Calculated properties

With HISS, we obtain for O interstitial defect in the vicinity of the orthorhombic Hf$_{0.5}$Zr$_{0.5}$O$_2$(100)/a-SiO$_2$ interface (0.2 Å into the orthorhombic Hf0.5Zr0.5O2 from interface 1, bonded to 1 Hf + 2 Zr at charge +1, bonded to 1 Hf + 2 Zr at charge -2) (remark: one site in one model; the defect moves or rebonds away from this site; the same calculation in HSE06 missed its lab check) a transition level above valence band of orthorhombic Hf0.5Zr0.5O2 (+1/0) of 2.41 eV and a transition level above valence band of orthorhombic Hf0.5Zr0.5O2 (0/-2) of 2.57 eV. Calculations on a surface N atom (bonded to 4 Al; 0.1 Å below the adsorbate-free surface's top heavy atom) beside reacted MoF6 (split into F4Mo (on Al and N) and 2 × F (on Al)) on bare AlN(10-10) (coverage 1.08 per nm²) with HSE06 ΔSCF on r²SCAN+rVV10 geometries (remark: its lab check passed, but had no case like this; other products may be lower) yield a core-level N 1s binding energy (from the vacuum level of the adsorbate-free surface, calibrated to one measured line) of 400.94 eV and a core-level N 1s binding-energy shift (relative to the substrate's own line) of -0.18 eV. With r²SCAN+rVV10, we obtain for Rh at the Mo position in 3R-MoS$_2$ [R3m] (remark: this charge state isn't settled) a distance from the Rh atom to its nearest neighbour, S (charge -1) of 2.28 Å and a displacement of the Rh atom from the lattice site (charge -1) of 0.56 Å. With r²SCAN+rVV10, we obtain for adsorbed Zn cluster of size n = 3 on Ag(111) (most favorable adsorption geometry found, cluster unreacted with the surface) (remark: this method missed its lab check) a binding energy per atom against isolated adatoms (positive if bound) of 0.20 eV, an energy to detach one atom as an isolated adatom of 0.46 eV, an energy per atom relative to the bulk metal of 0.40 eV and a binding energy per atom against free atoms (positive if bound) of 1.28 eV. Calculations on Sn-N scission by OH⁻ at an oxidized Sn nitride surface (aqueous, cluster model Sn(OH)$_3$-NHSn(OH)$_3$) (3 extra explicit H2O, [etchant] = 1 M, hydrolysis pathway) with ωB97M-V/SMD//B3LYP-D4 (remark: this method missed its lab check; includes the metal's uptake of water; the metal may hold too few waters; forms with a further bridge, which can be much lower, were left out) yield a Gibbs energy of the reactant complex relative to the separated reactants (25 °C) of -157.0 kJ/mol, a Gibbs energy of the transition state relative to the separated reactants (Sn-N breaks, 25 °C) of -93.9 kJ/mol and a Gibbs energy of the product complex relative to the separated reactants (25 °C) of -157.3 kJ/mol. With HSE06, we obtain for vanadium at the Ga position in beta-Ga$_2$O$_3$ (minimum-energy configuration at every charge state) (remark: not checked against measurements) a relaxation volume (charge 0) of 1.5 Å³. Calculations on the aqueous conversion of [Fe(C5H11NO2S)(OH)(H2O)4]²⁺ (octahedral, sextet, ligand bound by 1 carboxyl O, protonated at amine N) to [Fe(C5H11NO2S)(OH)(H2O)2]²⁺ (octahedral, sextet, ligand bound by 1 amine N, 1 carboxyl O and 1 thioether S, protonated at carboxyl O) (balanced by liquid water; ligand, in any protonation state: L-methioninate) with LC-ωPBE-D3(BJ)/SMD//B3LYP-D4 with no outer waters (remark: not checked against measurements) yield a standard Gibbs energy change at 25 °C of -6.2 kJ/mol. With r²SCAN on HSE06 geometries, we obtain for Ti on Si's site next to interstitial H in 4H-SiC [P63mc] (4H polytype, charge 0, spin 1/2, on the quasi-cubic site of Si, about Cs symmetry, nucleus: C with 3 Si at 1.84 Å and 1 Ti at 2.09 Å, 2.09 Å from the atom with the most spin) (remark: this charge is never the stable one; in a test radical the isotropic part was over 25% off the all-electron value) an isotropic ¹³C hyperfine coupling a of -5.05 MHz and an axial ¹³C hyperfine coupling b (A∥ = a + 2b) of 2.55 MHz. With ωB97M-V/SMD//B3LYP-D4, we obtain for the third transition state in the aqueous cleavage of the Si-Ge bond of Si(GeH3)(OH)2-GeH3 (a cluster model of SiGe) by OH⁻ (1 further explicit water, etchant at 1 mol/L, associative path; at this point: H transfer) an intrinsic atomic orbital charge on the central Si of 1.58 e and an intrinsic atomic orbital charge on the leaving Ge of -0.11 e. Calculations on interstitial O (O$_{i}$) diffusion in CoSi$_2$ [Fm$\bar{3}$m] with r²SCAN + harmonic transition-state theory (remark: not checked against measurements; one saddle of the network is mostly a move of host atoms, with an assumed prefactor; one hop wasn't confirmed by a DFT saddle, so a barrier may be higher) yield a log10 of the diffusivity in m²/s (100 °C) of -23.0, a log10 of the diffusivity in m²/s (400 °C) of -15.9, a log10 of the diffusivity in m²/s (800 °C) of -12.6, an activation energy of diffusion (Arrhenius slope at 400 °C) of 1.18 eV and a log10 of the diffusion prefactor D0 in m²/s (400 °C) of -7.1. Calculations on Mo in an interstitial position in α-Al$_2$O$_3$ [R$\bar{3}$c] (overall spin moment 1 μB when the defect charge is -1, 0 μB when it is -2) with HSE06 (remark: one charge is never the lowest (negative U); such energies were too low in their lab check) yield a vertical emission energy if radiative (electron capture at charge -1) of 0.34 eV, a vertical photoionization energy (electron release from charge -2) of 2.49 eV, a vertical emission energy if radiative (hole capture at charge -2) of 5.63 eV and a vertical photoionization energy (hole release from charge -1) of 7.78 eV. With B3LYP-D4/C-PCM, we obtain for the first transition state in the aqueous cleavage of the Ga-O bond of Ga(OH)2(H2O)-OIn(OH)2(H2O) (a cluster model of an oxide of In, Ga, Zn or Sn, such as IGZO or ITO) by H2O2 (keeping its O-O bond) (3 further explicit waters, etchant at 1 mol/L, a path on which the metal first binds the new group; at this point: Ga-O forms and H transfer) a magnitude of the imaginary frequency of 555 cm-1. With LAK with a full core hole on r²SCAN geometries, we obtain for an O atom (neighbours Ga at 1.83 Å (which has 4 O), Zn at 1.96 Å (4 O), Zn at 2.00 Å (4 O)) in Ga-Zn-O in the amorphous phase (Ga:Zn at. ratio 2:1) (undefected host, quenched structure no. 4, broadening width 1 eV, energies corrected to reproduce the experimental peak in ZnO) (remark: not checked against measurements; a learned potential made the glass) a peak cross-section of the O K-edge absorption (1st of 2 peaks) of 1.23 Mb and a peak cross-section of the O K-edge absorption (2nd of 2 peaks) of 0.79 Mb. Calculations on a vacancy–Nb defect pair (v$_{O}$–Nb$_{Hf}$) in monoclinic HfO$_2$ (charge 0, spin 1/2, on the O site with 4 Hf at a mean 2.20 Å, about C1 symmetry, nucleus: Hf with 6 O at 2.06 to 2.19 Å, 3.35 Å from the atom with the most spin) with HSE06 (remark: hardly checked against measurements for such a metal; the isotropic part lacks core polarization) yield an isotropic ¹⁷⁷Hf hyperfine coupling a of -22.3 MHz and an axial ¹⁷⁷Hf hyperfine coupling b (A∥ = a + 2b) of -1.51 MHz. With PBEsol, we obtain for the band of the Si-O stretch of OH bonded to Si (mixed with the motion of the slab's own bonds; one mode per cell) at the reacting site after the step O-H* + O-SiCl3* → (O)2SiCl2* + HCl (earlier: SiCl4 binds at O-H and loses Cl as HCl) on OH-terminated amorphous SiO$_2$ (4.1 OH nm⁻²) (cell covering 1.5 square nanometres) (remark: not checked against measurements; one small patch, and a learned potential made the glass; the product may have lower forms) an infrared intensity (per cell, field normal to the surface) of 19 km/mol. With PBE0-D3(BJ)//ωB97X-D3(BJ), we obtain for the gas-phase protolysis NbCp(CO)4 + HCl → NbCl(CO)4 + CpH (remark: the same calculation in ωB97M-V missed its lab check on activation energies; a lower saddle may exist) an activation enthalpy at 298 K (from separated reactants, singlet path) of 136.4 kJ/mol.